compound  symmetry  system  functional  remark  result
sinoite (disilicon dinitride oxide)  -  complex formed by O-site F and Si-site P  HSE06  -  defect magnetic moment μ in the q = +2 state 0 Bohr magnetons; defect magnetic moment μ in the q = +1 state 1 Bohr magnetons; defect magnetic moment μ in the q = 0 state 0 Bohr magnetons; defect magnetic moment μ in the q = -2 state 0 Bohr magnetons
diamond-cubic carbon  -  Ga interstitial migration, 1+ charge state  RPA+ on HSE06's orbitals  In earlier runs, with structures that HSE06 relaxed itself, its barrier was 3.43 eV, so r2SCAN's may not suit this or the later methods  barrier height for migration in the [0 1 1] direction 3.34 eV
TaInSr$_2$O$_6$  I4/m, #87  In vacancy  r2SCAN with HSE06 band edges  further charges may be stable; The perfect crystal gains by a distortion that a defect or a carrier set off in another calculation, so it is probably unstable at 0 K, and these numbers are for the undistorted form  ε(+/3−) − E$_v$ 1.52 eV; E$_c$ − ε(+/3−) 4.38 eV
wurtzite aluminium nitride  -  Pt in an interstitial position, at the allowed chemical potentials that minimize its formation energy  r2SCAN with HSE06 band edges  further charges may be stable  formation energy at the VBM for charge state +4 3.17 eV; formation energy at the VBM for charge state +3 3.73 eV; formation energy at the VBM for charge state +2 5.09 eV; formation energy at the VBM for charge state +1 6.55 eV; formation energy at the VBM for charge state 0 8.37 eV; formation energy at the VBM for charge state -1 13.18 eV